Calculated properties

low-density a-InGaZnO₄ (ρ = 5.53 g/cm³), O atom (bonded to 1 In, 1 Ga and 1 Zn at 1.82 to 2.11 Å), defect-free, quenched sample 8 | r2SCAN with semicore states (remark: such values missed their lab check; a learned potential made the glass) | NQCC C_Q for ¹⁷O: 5.72 MHz
a-InGaZnO (In:Ga:Zn = 1:3:6), O atom (bonded to 1 In and 2 Ga; to 1 In, 2 Ga and 1 Zn without the defect; 3.49 Å from the defect) at an O vacancy (charge +2; the missing O was bonded to 1 Ga and 3 Zn; nearest metals Ga at 2.1 Å, Zn at 2.4 Å, Zn at 2.4 Å, Zn at 2.6 Å and Zn at 2.9 Å) | HSE06 on r2SCAN geometries (remark: such values missed their lab check; a learned potential made the glass; includes a lasting rearrangement of the glass) | NQCC C_Q for ¹⁷O: 5.37 MHz
a-InGaZnO (In:Ga:Zn = 5:1:6), O atom (bonded to 3 In; 2.50 Å from the defect) at an O vacancy (charge 0; the missing O was bonded to 2 In, 1 Ga and 1 Zn; nearest metals Ga at 1.6 Å, In at 1.8 Å, Zn at 2.3 Å, In at 2.7 Å and In at 3.5 Å) | DFT (r2SCAN) (remark: such values missed their lab check; a learned potential made the glass) | NQCC C_Q for ¹⁷O: 4.48 MHz | η_Q: 0.42
amorphous oxide of Ga and Zn in the atomic ratio 5:1, O atom (bonded to 2 Ga and 1 Zn; 3.01 Å from the defect) at an O vacancy (charge 0; the missing O was bonded to 3 Ga; nearest metals Ga at 1.4 Å, Ga at 1.5 Å, Ga at 2.1 Å, Ga at 3.2 Å and Ga at 3.3 Å) | HSE06 on r2SCAN geometries (remark: such values missed their lab check; a learned potential made the glass) | NQCC C_Q for ¹⁷O: 5.56 MHz
a-InGaZnO (In:Ga:Zn = 2:2:1), O atom (bonded to 2 Ga and 1 Zn at 1.85 to 2.13 Å), defect-free, quenched sample 5 | r2SCAN with semicore states (remark: such values missed their lab check; a learned potential made the glass) | NQCC C_Q for ¹⁷O: 5.41 MHz
amorphous In-Ga-Zn oxide (In:Ga:Zn = 1:3:2), O atom (bonded to 2 Ga and 1 Zn; 3.06 Å from the defect) at interstitial H (charge +1; as a hydroxyl; nearest metals Ga at 2.3 Å, Zn at 2.4 Å, Ga at 3.3 Å, Zn at 3.3 Å and Zn at 3.4 Å) | LAK on r2SCAN geometries (remark: such values missed their lab check; a learned potential made the glass) | NQCC C_Q for ¹⁷O: 5.43 MHz
amorphous In-Ga-Zn oxide (In:Ga:Zn = 4:1:1), O atom (bonded to 2 In and 1 Ga; 2.50 Å from the defect) at an O vacancy holding one H (charge -1; as H on metal; the missing O was bonded to 3 In and 1 Ga; nearest metals In at 1.6 Å, In at 1.7 Å, In at 2.5 Å, In at 3.3 Å and In at 3.4 Å) | LAK on r2SCAN geometries (remark: such values missed their lab check; a learned potential made the glass; it may ionize in a larger cell; metals trap two of the electrons, and in HSE06 such forms are almost never as stable as charge +1) | NQCC C_Q for ¹⁷O: 5.65 MHz
a-InGaZnO (In:Ga:Zn = 4:2:3), O atom (bonded to 3 In; 2.62 Å from the defect) at an O vacancy holding one H (charge +1; as H on metal; the missing O was bonded to 2 In and 2 Ga; nearest metals Ga at 1.8 Å, Ga at 2.1 Å, In at 2.5 Å, In at 2.5 Å and Zn at 3.2 Å) | LAK on r2SCAN geometries (remark: such values missed their lab check; a learned potential made the glass) | NQCC C_Q for ¹⁷O: 5.25 MHz